Computed values

Within LDA (VWN), cubic Hf₄CN₃ (Pm3̄m, no. 221) is found to have a mean density of states in a window of roughly ±0.2 eV centred on EF of 0.274 states/eV per atom.

orthorhombic ZrSnSe₄ (Cmmm, no. 65) was studied in PBEsol, where its mean density of states in a window of roughly ±0.2 eV centred on EF equals 0.193 states/eV per atom.

AlIn3N2As2 (Pm) (-2.25% uniaxial strain along [100]) was studied in PBEsol, where its mean density of states in a window of roughly ±0.2 eV centred on EF equals 0.125 states/eV per atom, its E_strained − E_unstrained equals 1.270 meV/atom and its applied uniaxial stress (σ > 0 for tension) equals -0.899 GPa.

rhombohedral PtGe (R3̄m, no. 166) was studied in PBE (remark: doubtful), where its mean density of states in a window of roughly ±0.2 eV centred on EF equals 0.468 states/eV per atom.

Within PBE, orthorhombic SrYIr₄C₄ (F222, no. 22) is found to have a mean density of states in a window of roughly ±0.2 eV centred on EF of 0.436 states/eV per atom.

hexagonal WReS₂Te₂ (P6̄m2, no. 187) was studied in PBE+D3(BJ), where its mean density of states in a window of roughly ±0.2 eV centred on EF equals 0.375 states/eV per atom.

Within PBE, Pt is found to have a mean density of states in a window of roughly ±0.2 eV centred on EF of 1.895 states/eV per atom, an avg. Fermi velocity vF of 4.094 10⁵ m/s, a GH of 54.44 GPa, a Young's modulus (Voigt–Reuss–Hill average) of 152.2 GPa, an elastic stiffness constant C11 of 307.2 GPa and an elastic stiffness constant C12 of 220.4 GPa. In the lab, it shows a shear modulus of 61 GPa (polycrystal, 291 K, pure, cast), a Young's modulus of 170 GPa (polycrystal, wire), a C11 of 346.7 GPa (fcc, 298 K) and a C12 of 250 GPa (single crystal).

Sr2TiMnO6 (P4/mmm) (at 4 GPa) was studied in PBEsol (remark: not the ground state; doubtful), where its mean density of states in a window of roughly ±0.2 eV centred on EF equals 0.081 states/eV per atom and its spin polarisation of the electronic states near the Fermi level equals 97.50 %.

cubic Ta₃NbC₄ (Pm3̄m, no. 221) was studied in PBE (remark: doubtful), where its mean density of states in a window of roughly ±0.2 eV centred on EF equals 0.342 states/eV per atom.

tetragonal KGdCr₂O₆ (P4/mmm, no. 123) (-4.5% (001) biaxial strain) was studied in SCAN, where its mean density of states in a window of roughly ±0.2 eV centred on EF equals 0.636 states/eV per atom, its spin polarisation of the electronic states near the Fermi level equals 100 % and its highest spin moment of any atom equals 6.841 μ_B.

A 2D form of TiTe₂ (+1.2% in-plane biaxial strain) was studied in LDA, where its mean density of states in a window of roughly ±0.2 eV centred on EF equals 0.486 states/eV per atom, its E_strained − E_unstrained equals 1.358 meV/atom and its average in-plane stress σ2D (+ tensile, − compressive) equals 0.743 N/m.

Within PBE, B2 NiSi is found to have a mean density of states in a window of roughly ±0.2 eV centred on EF of 0.280 states/eV per atom and an avg. Fermi velocity vF of 7.007 10⁵ m/s.

rhombohedral LuFeCrO₄ (R3m, no. 160) was studied in PBE, where its mean density of states in a window of roughly ±0.2 eV centred on EF equals 0.593 states/eV per atom, its spin polarisation of the electronic states near the Fermi level equals -54.57 % and its highest spin moment of any atom equals 3.704 μ_B.

Within r2SCAN, ZrTa (P-3m1) is found to have a mean density of states in a window of roughly ±0.2 eV centred on EF of 1.531 states/eV per atom and an avg. Fermi velocity vF of 2.819 10⁵ m/s.

FeNiB2 (P21/m) (-0.8% uniaxial strain along [001]) was studied in PBEsol (remark: doubtful), where its mean density of states in a window of roughly ±0.2 eV centred on EF equals 0.361 states/eV per atom.

Within PBEsol, trigonal PdNiAgIn₂ (P3m1, no. 156) (-0.75% (0001) biaxial strain) is found to have a mean density of states in a window of roughly ±0.2 eV centred on EF of 0.517 states/eV per atom, an E_strained − E_unstrained of 1.462 meV/atom and an average of the two in-plane principal stresses (tension taken as positive) of -1.626 GPa.

Within PBE, MnCoPd3Ni3 (P-4m2) (-0.5% biaxial strain in the (001) plane) is found to have a mean density of states in a window of roughly ±0.2 eV centred on EF of 1.012 states/eV per atom, a spin polarisation of the electronic states near the Fermi level of -70.55 % and a highest spin moment of any atom of 3.617 μ_B.

tetragonal ZrTa₂Fe (P4/mmm, no. 123) was studied in LDA, where its mean density of states in a window of roughly ±0.2 eV centred on EF equals 0.970 states/eV per atom, its avg. Fermi velocity vF equals 3.311 10⁵ m/s, its spin polarisation of the electronic states near the Fermi level equals 3.45 % and its highest spin moment of any atom equals 0.586 μ_B.

Within LDA, tetragonal W₂N (I4₁/amd, no. 141) is found to have a mean density of states in a window of roughly ±0.2 eV centred on EF of 0.591 states/eV per atom.

Ir3Te5Se (Cm) (-0.8% biaxial strain in the (010) plane) was studied in PBE, where its mean density of states in a window of roughly ±0.2 eV centred on EF equals 0.197 states/eV per atom, its E_strained − E_unstrained equals 1.749 meV/atom and its average of the two in-plane principal stresses (tension taken as positive) equals -1.475 GPa.

Within PBE, hexagonal TiTaSi₂ (P6̄m2, no. 187) (uniaxial [001] strain of -1.2%) is found to have a mean density of states in a window of roughly ±0.2 eV centred on EF of 0.466 states/eV per atom and an avg. Fermi velocity vF of 6.065 10⁵ m/s.

monoclinic HfPdGe₂Si₂ (C2, no. 5) (pressurized to 5 GPa) was studied in PBEsol, where its mean density of states in a window of roughly ±0.2 eV centred on EF equals 0.503 states/eV per atom.

Within r2SCAN, MnFePt6 (P4/mmm) is found to have a mean density of states in a window of roughly ±0.2 eV centred on EF of 0.538 states/eV per atom, a spin polarisation of the electronic states near the Fermi level of 10.39 % and a highest spin moment of any atom of 4.198 μ_B.

Within PBE, tetragonal SrCaCu₂Bi₄ (P4mm, no. 99) (remark: doubtful) is found to have a mean density of states in a window of roughly ±0.2 eV centred on EF of 0.483 states/eV per atom.